Simulation summary

Compound; Case; Method; Remark; ΔBE(Ni 2p3/2) vs. the substrate peak [eV]; Ni 2p3/2 core-level shift excluding final-state screening, relative to the same line of the substrate [eV]; Ni 2p3/2 core-level shift from the substrate line (final-state part only) [eV]
bare NiSi(010), in the setting Pnma, whose b is the shortest axis; "surface Ni atom (bonded to 5 Si, and to Cl and Nb of the adsorbate; 0.3 Å above the adsorbate-free surface's top heavy atom) beside reacted NbCl5 (split into Cl3Nb (on Ni and Si), Cl (on Si) and Cl (on Ni and Si)), coverage 0.89 per nm²"; r2SCAN ΔSCF on r2SCAN+rVV10 geometries; "its lab check passed, but had no case like this; the thin slab distorts; the surface is metastable, as it has a lower form; other products may be lower"; -0.94; -0.83; -0.11